DFT results

Task: estimate the rev-vdW-DF2 result for the band of the C-H stretch of CH3 bonded to C (the higher in wavenumber of 2 such; one mode per cell) at the reacting site after the step AlMe2(OiPr) → AlMe(OiPr)* + Me* on bare (0001)-oriented Ru (1.0 nm² cell) (remark: the product may have lower forms).
Answer: mean bond length ⟨r⟩ of the stretching bonds 1.103 Å

Q: What does DFT-PBEsol give for the band of the antisymmetric C-H stretch of CH3 bonded to N (3 modes per cell) at the reacting site after the step SiMe3(NMe2) → SiMe3* + NMe2* on Mo(110) with 0.5 ML O in threefold hollows, (2×1) (1.1 nm² cell) (remark: the product may have lower forms)?
A: The mean bond length ⟨r⟩ of the stretching bonds is 1.107 Å.

Task: estimate the r²SCAN+rVV10 result for the band of the Zr-F stretch of F bonded to two Zr (mixed with the antisymmetric Zr-F stretch of F bonded to three Zr; the lower in wavenumber of 2 such; 3 modes per cell) on fluorinated monoclinic ZrO2(-111), with 18.0 F per nm² (1.3 nm² cell).
Answer: mean bond length ⟨r⟩ of the stretching bonds 2.082 Å and longitudinal interatomic force constant (Cartesian IFC) of the bond 8.5 eV/Å²

Q: What does DFT-PBEsol give for the band of the Si-O stretch of OH bonded to Si (mixed with the bend of OH bonded to Si; motion of the slab's own bonds; 6 modes per cell) at the reacting site before the step O-H* + SiMe2(NMe2)2 → O-SiMe2(NMe2)* + HNMe2 on α-cristobalite SiO2(101) with 4.9 single silanols per nm² (1.6 nm² cell)?
A: The mean bond length ⟨r⟩ of the stretching bonds is 1.641 Å.

Q: What does rev-vdW-DF2 give for the band of the O-H stretch of hydrogen-bonded OH bonded to two Hf (the lower in wavenumber of 2 such; one mode per cell) at the reacting site before the step O-H* + O-HfCl3* → (O)2HfCl2* + HCl (earlier: HfCl4 binds at O-H and loses Cl as HCl; one surface proton had also moved) on hydroxylated monoclinic HfO2(001) (bridging OH density 7.6 nm⁻²) (1.1 nm² cell)?
A: The mean bond length ⟨r⟩ of the stretching bonds is 1.008 Å.

Task: estimate the DFT-PBEsol result for the band of the antisymmetric N-C stretch of CH3 bonded to N (mixed with the rock of CH3 bonded to N; the higher in wavenumber of 2 such; one mode per cell) at the reacting site before the step SiMe3* → SiMe2* + Me* (earlier: SiMe3(NMe2) dissociates at its bond to NMe2) on bare (111)-oriented Al (1.1 nm² cell).
Answer: mean bond length ⟨r⟩ of the stretching bonds 1.467 Å

Q: What does rev-vdW-DF2 give for the band of the C-C stretch of CH bonded to two C and Rh (mixed with the bend of CH bonded to two C and Rh; skeletal bend at CH bonded to two C and Rh; the 3rd highest in wavenumber of 3 such; one mode per cell) at the reacting site after the step RuCp2 → Ru(C5H5)* + C5H5* on bare Rh(111) (1.0 nm² cell) (remark: the product may have lower forms)?
A: The mean bond length ⟨r⟩ of the stretching bonds is 1.478 Å.

Task: estimate the rev-vdW-DF2 result for the band of the Ga-O stretch of O bonded to two Ga and In (mixed with the In-O stretch of O bonded to two Ga and In; one mode per cell) at the reacting site after the step O-GaMe2* + H2O → O-GaMe(OH)* + CH4 (earlier: GaMe3 binds at O-H and loses Me as CH4) on amorphous InGaZnO4 surface with 6.9 OH groups per nm² (1.2 nm² cell) (remark: one small patch, and a learned potential made the glass; the product may have lower forms).
Answer: mean bond length ⟨r⟩ of the stretching bonds 1.892 Å

Task: estimate the DFT-PBEsol result for the band of the Si-H stretch of SiH bonded to three Si (2 modes per cell) at the reacting site after the step PH3(g) → PH2* + H* (at two bonded surface atoms (bare Ge and bare Ge)) on otherwise H-terminated Si(110) (1.3 nm² cell) (remark: the product may have lower forms).
Answer: mean bond length ⟨r⟩ of the stretching bonds 1.507 Å

Task: estimate the r²SCAN+rVV10 result for the band of the O-H stretch of weakly hydrogen-bonded OH bonded to Hf and two La (one mode per cell) at the reacting site after the step O-H* + HfCl4 → O-HfCl3* + HCl on hydroxylated hexagonal La2O3(0001), with 10.0 OH per nm² (1.2 nm² cell) (remark: one of several forms of this termination; the product may have lower forms).
Answer: mean bond length ⟨r⟩ of the stretching bonds 0.969 Å, longitudinal interatomic force constant (Cartesian IFC) of the bond 46.3 eV/Å² and H···Cl hydrogen-bond length 2.63 Å

Task: estimate the rev-vdW-DF2 result for the band of the symmetric N-H stretch of NH2 bonded to Si (one mode per cell) at the reacting site after the step N-H* + HfBr4 → N-HfBr3* + HBr on β-Si3N4(0001) with 6.0 NH2 and 6.0 NH per nm² (1.5 nm² cell) (remark: the product may have lower forms).
Answer: mean bond length ⟨r⟩ of the stretching bonds 1.022 Å

Q: What does DFT-PBEsol give for the band of the Al-O stretch of OH bonded to two Al (one mode per cell) at the reacting site before the step O-HfCl3* + H2O → O-HfCl2(OH)* + HCl (earlier: HfCl4 binds at O-H and loses Cl as HCl) on hydroxylated α-Al2O3(0001), with 15.3 bridging OH per nm² (1.4 nm² cell)?
A: The mean bond length ⟨r⟩ of the stretching bonds is 1.812 Å.

Task: estimate the r²SCAN+rVV10 result for the band of the Al-O stretch of O bonded to Al and Hf (mixed with the Hf-O stretch of O bonded to Al and Hf; one mode per cell) at the reacting site after the step O-H* + Hf(NMe2)4 → O-Hf(NMe2)3* + HNMe2 on (OH + H)/AlN(10-10) at full coverage (one OH atop each surface Al, one H atop each surface N) (0.9 nm² cell) (remark: the product may have lower forms).
Answer: mean bond length ⟨r⟩ of the stretching bonds 1.711 Å

Q: What does r²SCAN+rVV10 give for the band of the C-H stretch of CH bonded to two C and Ir (the lower in wavenumber of 2 such; one mode per cell) at the reacting site after the step RuCp2 → Ru(C5H5)* + C5H5* on Ir(111) with fcc-site O at one-quarter-monolayer coverage in a (2×2) arrangement (1.0 nm² cell) (remark: the product may have lower forms)?
A: The mean bond length ⟨r⟩ of the stretching bonds is 1.088 Å and the longitudinal interatomic force constant (Cartesian IFC) of the bond is 31.7 eV/Å².

Q: What does rev-vdW-DF2 give for the band of the N-C stretch of CH3 bonded to N (mixed with the C-C stretch of CH3 bonded to C; the lower in wavenumber of 2 such; one mode per cell) at the reacting site after the step O-H* + Hf(NEtMe)4 → O-Hf(NEtMe)3* + HNEtMe on Ge(100)-(2×1):H,OH (one of each per dimer, OH at the same end of every dimer in a row) (1.3 nm² cell) (remark: the product may have lower forms)?
A: The mean bond length ⟨r⟩ of the stretching bonds is 1.458 Å.

Q: What does DFT-PBEsol give for the band of the P-H stretch of PH bonded to Ga, In and P (one mode per cell) at the reacting site before the step Zn(CH3)2(g) + H* → ZnCH3* + CH4(g) (at a surface P atom; with one H on each dimer) on H-covered In0.5Ga0.5P(001)-2×2 (1.3 nm² cell)?
A: The mean bond length ⟨r⟩ of the stretching bonds is 1.428 Å.

Task: estimate the rev-vdW-DF2 result for the band of the antisymmetric Mo-F stretch of F bonded to Mo and W (mixed with the W-F stretch of F bonded to Mo and W; 2 modes per cell) at the reacting site after the step MoF6 → MoF5* + F* on bare (110)-oriented W (1.1 nm² cell) (remark: the product may have lower forms).
Answer: mean bond length ⟨r⟩ of the stretching bonds 2.043 Å